Task: estimate the r²SCAN result for an As dangling bond (backed by one Al, one Ga and one In) with added NH2 near the interface of Al2O3 on As-terminated In0.5Ga0.5As(001) (1.1 Å below the upper Al₂O₃/As-terminated In₀.₅Ga₀.₅As(001) interface (interface 1), in the In₀.₅Ga₀.₅As) (remark: one site in one model; shallow levels aren't counted; a lower structure may be missing; the passivant also bonds to other atoms).
Answer: stable charge state for EF from EV to EC in In₀.₅Ga₀.₅As 0.00 e